First-principles data

## copper tungsten oxide Cu3WO6 [#205]
HSE06 results
calculated least direct gap: 3.42 eV
density: 6.60 g/cm³
energy above competing phases: 3 meV/atom
lab value: density 6620 kg/m³